With DFT (r2SCAN), we obtain for a Zn atom (bonded to 4 O; 2.86 Å from the defect) at interstitial H (charge +1; as a hydroxyl; nearest metals Zn at 2.2 Å, Zn at 2.5 Å, Ga at 2.7 Å, Zn at 2.7 Å and Ga at 2.8 Å) in amorphous gallium zinc oxide with an atomic Ga:Zn ratio of 1:1 (remark: such values missed their lab check; a learned potential made the glass; includes a lasting rearrangement of the glass) a ⁶⁷Zn quadrupolar coupling constant C_Q of 18.3 MHz and an electric field gradient asymmetry parameter of 0.37.
With PBEsol ΔSCF on r2SCAN geometries, we obtain for the hydrogen-magnesium pair (H_i–Mg_Ti) in tetragonal SrTiO3 (charge -1, atom: Mg with 6 O at 1.95 to 2.08 Å and 1 H at 1.98 Å, part of the defect) (remark: such values missed their lab check, which had only other elements; the frozen core may make Mg's shifts 10 to 20% too large) a Mg 2p core-level shift with respect to Mg_Ti in the -2 charge state of 0.16 eV.
With PBEsol ΔSCF on r2SCAN+rVV10 geometries, we obtain for an S atom (in F3S, which has no bond to the surface; bonded to 3 F) of reacted SF6 (split into F3S (with no bond to the surface) and 3 × F (on Al)) on clean (111) surface of aluminum (surface coverage 0.91 nm⁻²) (remark: not checked against measurements; other products may be lower; a charge-transfer final state, so the main line may lie higher) a XPS chemical shift of S 2p3/2 vs. S bonded to 6 F in SF6(g) (adsorbate-free surface work function added) of -9.05 eV.
Calculations on the reaction C2H5* + H* → C2H6(g) (recombinative desorption) at two bonded surface atoms (Al-C2H5 and N-H) on otherwise clean AlN(11-20) (simulation box cross-sectional area: 1.07 nm2) with r2SCAN+rVV10 yield a TS bond length of the new C-H bond of 1.48 Å, a saddle-point distance R(Al···C) of the bond broken in the reaction of 2.11 Å, a saddle-point distance R(N···H) of the bond broken in the reaction of 1.33 Å and a lower bound on the imaginary barrier frequency ω‡ of 1465 cm⁻¹.
Calculations on Si2Cl6 adsorbed on bare Pd(111) (coverage 0.95 per nm², reacted: split into SiCl3 (on Pd), 2 × Cl (on Pd) and SiCl (on Pd), 1 Si-Si and 2 Si-Cl bonds opened) with vdW-DF2 (remark: the same calculation in r2SCAN+rVV10 missed its lab check; other products may be lower) yield a reactive adsorption energy relative to the gas-phase molecule (negative = exothermic) of -2.42 eV.
With HISS, we obtain for a scandium substitutional on cerium in cubic CeO2 (total magnetic moment 1 μB for q = 0 and 0 μB for q = -1) (remark: such values missed their lab check) a relaxation energy in charge state 0, from the equilibrium geometry of charge state -1 of 1.26 eV, a Huang-Rhys parameter for charge state 0, from the relaxed geometry of charge state -1 of 45, an effective phonon energy at charge 0, 0/-1 configuration coordinate of 25 meV, a relaxation energy in charge state -1, from the equilibrium geometry of charge state 0 of 1.62 eV, a Huang-Rhys parameter for charge state -1, from the relaxed geometry of charge state 0 of 54 and an effective phonon energy at charge -1, 0/-1 configuration coordinate of 28 meV.
With hybrid DFT (HSE06), we obtain for a silver substitutional on germanium in rutile GeO2 (overall spin moment 0 μB when the defect charge is +1, 1 μB when it is 0, metastable arrangement when it is +1) (remark: such values missed their lab check) a PL band width W(0 K) for electron capture by the +1 state of 0.63 eV.
With r2SCAN ΔSCF on HSE06 geometries, we obtain for an O atom (bonded to 2 Si at 1.69 to 1.70 Å, 1 Hf at 2.52 Å and 1 Zr at 2.79 Å; 2.8 Å from the defect's centre; 0.4 Å into the amorphous SiO2 from the interface) at an O vacancy with added Cl (charge +1; 0.1 Å into the amorphous SiO2 from the interface) in a stack of orthorhombic Hf0.5Zr0.5O2(100)/amorphous SiO2 stack (remark: atoms' shifts narrowly missed their lab check; one small model of the interface; the alloy is an ordered stand-in) a ΔBE (O 1s, same atom, with defect minus without) of -0.16 eV.
With r2SCAN on r2SCAN+rVV10 geometries, we obtain for intact adsorbed Si(nPr)Cl3 on bare W(110) (coverage 0.88 per nm²) (remark: at best metastable, as a reacted form is lower) a work function after adsorption of 4.00 eV.
With DFT (r2SCAN), we obtain for the zinc-silicon pair (Zn_Al–Si_Al) in alpha-Al2O3 (lowest formation energy configuration for each q) (remark: the supercell may bias an open shell's anisotropy; not checked against measurements) a lowest eigenvalue of the elastic dipole tensor in charge state +1, with the Fermi level at the VBM (positive for lattice expansion) of -2.2 eV, a second-largest principal value of the elastic dipole tensor Pij at q = +1 with the Fermi level at the valence band edge (positive sign for expansion) of 1.3 eV and a P_max(q = +1, EF = E_VBM), largest eigenvalue of the elastic dipole tensor (positive = expansion) of 8.6 eV.
With RPBE//rev-vdW-DF2, we obtain for the reaction Sc(MeCp)3* → Sc(MeCp)2* + (MeCp)* on Al/Sc-terminated Al3Sc(111) precovered with 15.3 Al per nm² (slab area 2.03 × 10⁻¹⁴ cm² per cell) (remark: the surface itself rearranges; the barrier may be too high, as the path starts above the reactants' lowest state; only an estimate, as no saddle converged) a forward activation barrier from the adsorbed reactant of 1.52 eV.
With LAK on r2SCAN geometries, we obtain for an O atom (bonded to 3 Ga at 1.87 to 1.98 Å) in amorphous In-Ga-Zn oxide (In:Ga:Zn = 2:3:1) (defect-free, quenched sample 5) (remark: such values missed their lab check; a learned potential made the glass) a ¹⁷O NMR quadrupolar coupling parameter C_Q of 3.76 MHz.
Calculations on an O vacancy with added F near the Al2O3/GaN(0001) interface (interface 1, GaN (0001) (Ga face)/amorphous Al2O3, d = 4.8 Å into the Al2O3) with hybrid DFT (HSE06) (remark: one site in one model; a lower state of another sort isn't counted; a lower structure may be missing; not checked against measurements) yield an energy released on binding a free F atom when EF lies at the top of the GaN valence band of 4.77 eV and an energy cost of removing the bound F as a free atom with EF at mid-gap of GaN of 6.37 eV.
Calculations on single H atom on IrAl(110) (Al/Ir termination) with 2.9 preadsorbed CH2CHCH2 per nm² (slab area 1.02 × 10⁻¹⁴ cm² per cell) with RPBE//rev-vdW-DF2 (remark: the same calculation in rev-vdW-DF2 missed its lab check on clean surfaces) yield an E_f [reference species: H2(g)] of -0.53 eV and a shift in adsorption energy vs. the clean surface (positive if weaker) of -0.01 eV.
With LAK on r2SCAN geometries, we obtain for an O atom (bonded to 3 In and 1 Zn at 2.04 to 2.28 Å) in amorphous indium zinc oxide with an atomic In:Zn ratio of 5:1 (no defects, quench #6) (remark: such values missed their lab check; a learned potential made the glass) a ¹⁷O NMR quadrupolar coupling parameter C_Q of -2.89 MHz.
With HISS, we obtain for an N vacancy near the interface of Si2N2O on Si(001) (3.3 Å into the amorphous Si2N2O from interface 1, at a site bonded to 3 Si) (remark: one site in one model; the same calculation in HSE06 missed its lab check) a disproportionation energy U_eff for 2 D^q → D^(q+1) + D^(q−1), q = 0 of 0.63 eV.
With HSE06 ΔSCF on r2SCAN+rVV10 geometries, we obtain for a C atom (in C8H26HfN4; bonded to 3 H and N; C-N 1.46 Å) of reacted Hf(NMe2)4 (turned into C8H26HfN4 (with H2 from the slab, on O)) on a-Ta2O5 (4.7 OH/nm²) (surface coverage 0.79 nm⁻²) (remark: not checked against measurements; one small patch, and a learned potential made the glass; the surface is metastable, as it has a lower form; other products may be lower) a core-level C 1s binding-energy shift relative to C bonded to 3 H and N in gaseous Hf(NMe2)4, a mean over 8 such atoms of -1.09 eV.
With rev-vdW-DF2, we obtain for solid Tb(bipy)(hfac)3 (molecular crystal, P-1, Z = 4 (primitive cell), ordered model of the disordered structure) a ρ_calc of 2.080 g/cm3.
With optB88-vdW//rev-vdW-DF2, we obtain for Ta(CH3)(NH2)Cl2* → Ta(CH3)Cl2* + NH2* on the N-terminated ε-TaN(10-11) surface (remark: the same calculation in rev-vdW-DF2 missed its lab check) a forward activation barrier from the adsorbed reactant of 0.74 eV.
With r2SCAN on r2SCAN+rVV10 geometries, we obtain for an N atom (bonded to 2 H and C, and to Hf of the surface) of intact adsorbed tBuNH2 on a-HfO2 (6.7 OH/nm²) (surface coverage 0.84 nm⁻²) (remark: one small patch, and a learned potential made the glass) a net Bader charge of the nitrogen atom in the ground state of -1.21 e, an atoms-in-molecules (AIM) charge on N with the core vacancy present and its charge counted of -1.25 e and a screening electrons gained by the adsorbate with the core hole (Bader count, which overstates charge transfer) of 0.16.
Calculations on the elementary step CoH(PF3)3* + * → Co(PF3)3* + H* on Co(0001) with optB88-vdW//rev-vdW-DF2 (remark: the same calculation in rev-vdW-DF2 missed its lab check) yield a forward activation barrier from the adsorbed reactant of 0.22 eV.
With harmonic transition-state theory on RPBE//rev-vdW-DF2, we obtain for the elementary step Ni(C2H5)Cl* + * → NiCl* + C2H5* on Al-terminated NiAl(100) a log10(kf/s⁻¹) at 200 °C of 8.6, a log10(kf/s⁻¹) at 300 °C of 9.4, a log10(kf/s⁻¹) at 400 °C of 10.0 and a log10 of the reverse reaction rate per site in s⁻¹ at unit coverages and 300 °C of 5.8.
Calculations on N on O's site near the interface of amorphous HfO2 on amorphous InGaZn4O7 (2.9 Å into the amorphous InGaZn4O7 from interface 2, at a site bonded to 1 Ga + 3 Zn) with TASK (remark: one site in one model; a metastable level in HSE06; the same calculation in HSE06 missed its lab check) yield an E(0/-1) − EV, with EV of amorphous InGaZn4O7 of 1.18 eV.
Calculations on the intermediate in the aqueous cleavage of the Si-H bond of Si(SiH3)(OH)2-H (a cluster model of silicon) by HF with H3O⁺ (3 further explicit waters, etchant at 1 mol/L, its parts already together, associative path; at this point: adduct) with B3LYP-D4/C-PCM yield a Si–H_LG distance (LG: leaving group) of 1.476 Å, a new Si–F bond length of 1.701 Å and a ∠(new bond, bond to LG) of 95 degrees.
Calculations on an O atom (bonded to 2 Ga and 1 Zn; 3.62 Å from the defect) at interstitial H (charge -1; as a hydroxyl; nearest metals Ga at 2.3 Å, Ga at 2.6 Å, Zn at 2.6 Å, Ga at 2.7 Å and In at 2.9 Å) in amorphous mixed oxide of indium, gallium and zinc in the atomic proportions 3:2:1 with LAK on r2SCAN geometries (remark: such values missed their lab check; a learned potential made the glass; it may ionize in a larger cell; metals trap two of the electrons, and in HSE06 such forms are almost never as stable as charge +1) yield a ¹⁷O NMR quadrupolar coupling parameter C_Q of 4.90 MHz.
Calculations on a surface N atom (bonded to 2 Si, and to C of the adsorbate; 0.2 Å below the adsorbate-free surface's top heavy atom) beside reacted hexafluorobutadiene (split into C2F3 (on N and Si), C2F2 (on N and Si) and F (on Si)) on pristine β-Si3N4(0001) (surface coverage 0.67 nm⁻²) with PBEsol ΔSCF on r2SCAN+rVV10 geometries (remark: its lab check passed, but had no case like this; the surface is metastable, as it has a lower form; other products may be lower; less sure, as electrons probably drifted into a level that the hole pulls down) yield an EB(N 1s) (adsorbate-free surface E_vac = 0, calibrated to one experimental line) of 405.30 eV and a ΔBE(N 1s) vs. the substrate peak of 2.49 eV.
With r2SCAN+rVV10, we obtain for a free-standing (010) slab of polar orthorhombic (Pca21) ZrO2 with 6 cation layers (c-polar, 2×1 surface cell (54 Å²), clean faces, 2 Al_Zr + 1 V_O, in the middle of the film) (remark: not checked against measurements; the doped film is only metastable; includes a rearrangement of a face) an Al incorporation energy with corundum as the source and monoclinic ZrO2 as the sink of 0.717 eV per Al and a magnitude of the dopant-induced change in the vacuum potential step across the slab of 0.04 eV.
With DFT (r2SCAN), we obtain for a Ga atom (neighbours O at 1.83, 1.84, 1.87 and 1.89 Å; nearest metal Zn at 3.08 Å; 1.97 Å from the defect) at an O vacancy (charge +2; the missing O was bonded to 1 Ga and 2 Zn; nearest metals Zn at 2.0 Å, Ga at 2.0 Å, Zn at 2.2 Å, Ga at 3.2 Å and Zn at 3.2 Å) in amorphous gallium zinc oxide with an atomic Ga:Zn ratio of 1:2 (remark: not checked against measurements; a learned potential made the glass; includes a lasting rearrangement of the glass; without the cell's charged background, about 0.2 eV higher per unit of positive charge; with the core hole its sign may differ) a Ga 1s BE shift (initial state only) vs. mean Ga BE of the defect-free film of 0.26 eV and a ΔEB(Ga 1s, initial state) with respect to the same site in the defect-free cell of 0.43 eV.
Calculations on hydrogen interstitial (H_i) in amorphous In-La oxide with In:La = 5:1 (mean over sites, Fermi level at the conduction band minimum, against ½H2) with HSE06 (relaxed in HSE06) (remark: a learned potential made the glass; not checked against measurements) yield an energy of formation for charge state +1 of -0.77 eV and a formation energy E_form at net charge -1, using only hydride-type structures at net charge -1 of 1.14 eV.
With LAK + defect scattering theory, we obtain for the vacancy-carbon pair (V_Al–C_i) in Zr3Al (Pm-3m) (remark: not checked against measurements; probably only metastable against splitting into two defects) a specific residual resistivity (dilute limit) of 25.5 μΩ cm per at.%.
With harmonic transition-state theory on RPBE//rev-vdW-DF2, we obtain for the reaction Rh(C2H4)2(acac)* + O* → Rh(CH3C(O)CHC(CH2)O)(C2H4)2* + OH* on Rh(111) precovered with 7.6 O per nm² (1.57 nm² cell, acac: acetylacetonate) (remark: the layer has a lower arrangement that the search missed; the layer rearranges into a higher form than its reference, and a lower one may exist; the search may have missed a lower arrangement of the layer; may be too fast, as any rise to the separated fragments isn't counted) a log10 of the forward reaction rate per site in s⁻¹ at unit coverages and 200 °C of -12.5, a log10 of the forward reaction rate per site in s⁻¹ at unit coverages and 300 °C of -8.4 and a log10 of the forward reaction rate per site in s⁻¹ at unit coverages and 400 °C of -5.5.
Calculations on Nb on Zr's site in monoclinic ZrO2 (P21/c) (charge 0, spin 1/2, about C1 symmetry, nucleus: O with 1 Nb at 2.00 Å and 2 Zr at 2.10 to 2.15 Å, 2.0 Å from the atom with the most spin) with PBEsol on HSE06 geometries yield an a_iso(¹⁷O) of 4.14 MHz, an electron–nuclear dipolar coupling constant T for ¹⁷O (A∥ = A_iso + 2T) of -3.16 MHz and a local spin population from Voronoi analysis of 0.026 electrons.